DFT results

r2SCAN gives As4Ni2Rh2Ti3 (space group No. 6) a stiffness coefficient c11 of 217 GPa, a stiffness coefficient c12 of 115 GPa, a stiffness coefficient c13 of 113 GPa, a stiffness coefficient c22 of 224 GPa, a stiffness coefficient c23 of 135 GPa and a stiffness coefficient c33 of 264 GPa.
r²SCAN+rVV10 predicts that BiLa4NSn (space group No. 63) has a formation energy of -1.16 eV atom⁻¹.
r2SCAN predicts that the 121Sb Mössbauer spectrum of In12Sn3Sb (space group P4/mmm) has an isomeric shift of Sb referred to InSb of -2.76 mm/s and an e²qQ for Sb of -0.37 mm/s.
r²SCAN+rVV10 predicts that CaCl5RbSn (space group No. 15) has a n(Rb 4p) per atom summed over filled states of 6.0, a VBM-referenced center of mass of the occupied Rb 4p partial DOS of -9.53 eV, a n(Sn 5s) per atom summed over filled states of 1.9, a VBM-referenced center of mass of the occupied Sn 5s partial DOS of -4.40 eV, a n(Sn 5p) per atom summed over filled states of 1.4 and a n(Cl 3p) per atom summed over filled states of 5.6.
r²SCAN+rVV10 shifted to the HSE06 gap gives Ga4SnTe7 (space group No. 7) a calculated E_onset − E_g of 0.19 eV, a lowest photon energy with direct absorption coefficient α_dir ≥ 10 μm⁻¹ of 2.47 eV, a coefficient of direct absorption for 589 nm light of 2.6 per μm and a limiting efficiency of a 0.5-micrometre-thick solar cell based on the direct absorption spectrum of 22.0 %.
r2SCAN predicts that Ga3Ni2Pt3 (space group No. 193) has an average atomic basin volume of nickel from Bader analysis of 11.4 Å3, an average atomic basin volume of platinum from Bader analysis of 18.2 Å3 and an average atomic basin volume of gallium from Bader analysis of 10.5 Å3.
r2SCAN predicts that LaNi2Sc (space group No. 38) has a V_zz(La) of -8.73 ×10²¹ V/m², an EFG asymmetry parameter η at the La site of 0.46, a La quadrupolar coupling constant C_Q (absolute value) of 43.5 MHz, a frequency of the uppermost La NQR line of 9.11 MHz, a V_zz(Sc) of -1.63 ×10²¹ V/m² and an EFG asymmetry parameter η at the Sc site of 0.51.
r2SCAN gives GeNb6Ta (space group No. 166) a n(Ta 5d) per atom summed over filled states of 3.9, an occupied Ta 5d band centre relative to E_F of -1.65 eV, a n(Nb 4d) per atom summed over filled states of 4.3, an occupied Nb 4d band centre relative to E_F of -1.76 eV, a n(Ge 4s) per atom summed over filled states of 1.3 and an occupied Ge 4s band centre relative to E_F of -9.26 eV.